IrRuVMg (F-43m) | r²SCAN | calculated E_g 0.0 eV